| Crystal | Space group | Case | Functional | Remark | Result |
|---|---|---|---|---|---|
| monoclinic HfO2 | P21/c | Ca on Hf's site next to Si on Hf's site, charge -1, spin 1/2, about C1 symmetry, nucleus: Hf with 7 O at 1.99 to 2.27 Å, 2.24 Å from the atom with the most spin | HSE06 | this charge is never the stable one | spin density integrated over the atom's Voronoi cell -0.015 electrons; site-projected net spin of s character (PAW sphere) -0.001 electrons; p-orbital spin population in the atom's PAW sphere -0.001 electrons; atomic d spin population ρd (PAW sphere) -0.014 electrons |
| rutile SnO2 | P42/mnm | Cd on Sn's site, charge 0, spin 1, about D2h symmetry, nucleus: Cd with 6 O at 2.12 to 2.15 Å, part of the defect, 2.15 Å from the atom with the most spin | DD-PBE0 on HSE06 geometries | - | spin density integrated over the atom's Voronoi cell 0.238 electrons |
| ordered Hf0.5Zr0.5O2 | Pc, No. 7 | tungsten–yttrium complex (W_{Hf}–Y_{Hf}), polar orthorhombic phase, Hf and Zr in alternate (001) planes, charge -1, spin 1, about C1 symmetry, nucleus: Zr with 7 O at 2.05 to 2.24 Å, 3.43 Å from the atom with the most spin | r²SCAN on HSE06 geometries | - | spin density integrated over the atom's Voronoi cell 0.008 electrons |
| zinc-blende Si0.5Ge0.5 | - | substitutional cadmium on the silicon site, an ordered alloy, charge 0, spin 1, about C3v symmetry, nucleus: Si with 4 Ge at 2.36 to 2.41 Å, 2.36 Å from the atom with the most spin, mean of 3 alike | HSE06 | the ground state is unsure; probably depends on the cell's size | spin density integrated over the atom's Voronoi cell 0.011 electrons; site-projected net spin of s character (PAW sphere) -0.001 electrons; p-orbital spin population in the atom's PAW sphere 0.001 electrons; atomic d spin population ρd (PAW sphere) 0.003 electrons |
| alpha-alumina | - | substitutional molybdenum on the aluminum site, charge +2, spin 1/2, about C1 symmetry, nucleus: Mo with 6 O at 1.81 to 2.02 Å, part of the defect and with the most spin | PBEsol on HSE06 geometries | - | spin density integrated over the atom's Voronoi cell 0.735 electrons |
| α-quartz SiO2 | P3221 | S on O's site next to a vacancy of O, charge +1, spin 1/2, about C1 symmetry, nucleus: Si with 4 O at 1.58 to 1.81 Å, part of the defect, 4.5 Å from the atom with the most spin | PBEsol on HSE06 geometries | this charge is never the stable one | spin density integrated over the atom's Voronoi cell 0.001 electrons |
| magnesium oxide | Fm-3m, No. 225 | substitutional silver on the magnesium site, charge +2, spin 1/2, about D4h symmetry, nucleus: Mg with 6 O at 2.05 to 2.17 Å, 3.03 Å from the atom with the most spin, mean of 8 alike | DD-PBE0 on HSE06 geometries | - | spin density integrated over the atom's Voronoi cell -0.003 electrons |
| rutile (titanium dioxide) | - | substitutional ruthenium on the titanium site, charge +1, spin 3/2, about D2h symmetry, nucleus: Ti with 6 O at 1.93 to 2.02 Å, 3.59 Å from the atom with the most spin, mean of 4 alike | PBEsol on HSE06 geometries | - | spin density integrated over the atom's Voronoi cell 0.013 electrons |
| HfSiO4 | I41/amd | B on Si's site next to P on Si's site, charge +1, spin 1/2, about Cs symmetry, nucleus: Hf with 8 O at 2.06 to 2.32 Å, 2.32 Å from the atom with the most spin | DD-PBE0 on HSE06 geometries | - | spin density integrated over the atom's Voronoi cell -0.006 electrons |
| 4H-silicon carbide | - | substitutional sulfur on the carbon site complexed with substitutional vanadium on the silicon site, 4H polytype, charge +2, spin 1/2, on the quasi-cubic site of C and the quasi-cubic site of Si, about Cs symmetry, nucleus: Si with 4 C at 1.86 to 1.90 Å, 3.23 Å from the atom with the most spin, mean of 2 alike | PBEsol on HSE06 geometries | - | spin density integrated over the atom's Voronoi cell 0.005 electrons |
| zinc-blende gallium arsenide | F-43m, No. 216 | selenium–vacancy complex (Se_{As}–Va_{Ga}), charge -1, spin 1/2, about Cs symmetry, nucleus: Se with 3 Ga at 2.48 Å, part of the defect, 3.8 Å from the atom with the most spin | DD-PBE0 on HSE06 geometries | probably depends on the cell's size | spin density integrated over the atom's Voronoi cell 0.006 electrons |
| hexagonal La2O3 | P-3m1 | Sr on La's site next to a vacancy of O, charge 0, spin 1/2, on the O site with 6 La at a mean 2.73 Å, about Cs symmetry, nucleus: La with 7 O at 2.35 to 2.73 Å, 3.82 Å from the atom with the most spin, mean of 2 alike | DD-PBE0 on HSE06 geometries | - | spin density integrated over the atom's Voronoi cell 0.001 electrons |
| disilicon dinitride oxide | Cmc21, No. 36 | phosphorus–phosphorus complex (P_{Si}–P_{Si}), charge -1, spin 1/2, about C1 symmetry, nucleus: P with 3 N at 1.53 to 1.69 Å and 1 O at 1.59 Å, part of the defect, 4.84 Å from the atom with the most spin | HSE06 | this charge is never the stable one | spin density integrated over the atom's Voronoi cell 0.000 electrons |
| wurtzite GaN | P63mc | Fe on Ga's site next to Li on Ga's site, charge -1, spin 3, about Cs symmetry, nucleus: Fe with 4 N at 1.88 to 2.00 Å, part of the defect and with the most spin | PBEsol on HSE06 geometries | a state with opposed spins is lower; not HSE06's ground state; not a gapped ground state in this method | spin density integrated over the atom's Voronoi cell 3.805 electrons |
| 3C-gallium phosphide | - | substitutional tin on the phosphorus site, charge +1, spin 1, about C3v symmetry, nucleus: Ga with 4 P at 2.35 to 2.38 Å, 5.98 Å from the atom with the most spin, mean of 6 alike | HSE06 | the ground state is unsure | spin density integrated over the atom's Voronoi cell 0.017 electrons; site-projected net spin of s character (PAW sphere) 0.001 electrons; p-orbital spin population in the atom's PAW sphere 0.014 electrons; atomic d spin population ρd (PAW sphere) 0.005 electrons |
| bixbyite yttrium oxide | - | aluminum–calcium complex (Al_{Y}–Ca_{Y}), charge 0, spin 1/2, on the Y site with 6 O at a mean 2.28 Å and the Y site with 6 O at a mean 2.28 Å, about C1 symmetry, nucleus: Y with 6 O at 2.23 to 2.38 Å, 2.28 Å from the atom with the most spin | r²SCAN on HSE06 geometries | a lower, rearranged state exists | spin density integrated over the atom's Voronoi cell -0.008 electrons |
| alpha-quartz germanium dioxide | - | hafnium–hafnium complex (Hf_{Ge}–Hf_{Ge}), charge +1, spin 1/2, about C1 symmetry, nucleus: Ge with 4 O at 1.72 to 1.75 Å, 3.68 Å from the atom with the most spin | DD-PBE0 on HSE06 geometries | a lower, rearranged state exists | spin density integrated over the atom's Voronoi cell 0.000 electrons |
| β-silicon nitride | P63/m, No. 176 | magnesium–oxygen complex (Mg_{Si}–O_{i}), charge -1, spin 1/2, about Cs symmetry, nucleus: Si with 4 N at 1.72 to 1.75 Å, 2.76 Å from the atom with the most spin | r²SCAN on HSE06 geometries | - | spin density integrated over the atom's Voronoi cell 0.000 electrons |
| ZB indium phosphide | - | substitutional silicon on the phosphorus site, charge 0, spin 1/2, about Cs symmetry, nucleus: In with 3 P at 2.54 to 2.56 Å and 1 Si at 2.65 Å, 2.65 Å from the atom with the most spin | PBEsol on HSE06 geometries | sensitive to the k-mesh | spin density integrated over the atom's Voronoi cell 0.050 electrons |
| diamond-cubic germanium | Fd-3m, No. 227 | indium–vacancy complex (In_{Ge}–Va_{Ge}), at the measured lattice, charge 0, spin 1/2, about C2h symmetry, nucleus: Ge with 4 Ge at 2.45 to 2.46 Å, 6.34 Å from the atom with the most spin, mean of 2 alike | HSE06 | probably depends on the cell's size; sensitive to the k-mesh | spin density integrated over the atom's Voronoi cell 0.007 electrons; site-projected net spin of s character (PAW sphere) 0.002 electrons; p-orbital spin population in the atom's PAW sphere 0.002 electrons |
| zircon-type ZrSiO4 | - | phosphorus–phosphorus complex (P_{Si}–P_{Si}), charge +1, spin 1/2, about Cs symmetry, nucleus: O with 1 Si at 1.61 Å and 2 Zr at 2.18 to 2.21 Å, 2.18 Å from the atom with the most spin | r²SCAN on HSE06 geometries | this charge is never the stable one | spin density integrated over the atom's Voronoi cell 0.032 electrons |
| diamond cubic Si | Fd-3m | Zn on Si's site next to interstitial Co, charge -1, spin 1, about C3v symmetry, nucleus: Si with 4 Si at 2.35 to 2.36 Å, 4.6 Å from the atom with the most spin, mean of 3 alike | PBEsol on HSE06 geometries | - | spin density integrated over the atom's Voronoi cell 0.006 electrons |
| wurtzite AlN | P63mc | C on N's site next to Zr on Al's site, charge -1, spin 1/2, about Cs symmetry, nucleus: Zr with 4 N at 2.09 to 2.78 Å and 1 C at 2.14 Å, part of the defect and with the most spin | DD-PBE0 on HSE06 geometries | - | spin density integrated over the atom's Voronoi cell 0.485 electrons |
| IGZO | P2/m, No. 10 | substitutional rhenium on the gallium site, Ga and Zn ordered in rows, charge +1, spin 3/2, about C1 symmetry, nucleus: Re with 5 O at 1.92 to 2.09 Å, part of the defect and with the most spin | HSE06 | - | spin density integrated over the atom's Voronoi cell 2.213 electrons; site-projected net spin of s character (PAW sphere) 0.035 electrons; p-orbital spin population in the atom's PAW sphere 0.037 electrons; atomic d spin population ρd (PAW sphere) 2.177 electrons |